At the MS0 level, TiNb₂Ru₄Al (R-3m, No. 166) shows an electronic density of states near the Fermi level (within about 0.4 eV) of 0.483 states/eV per atom.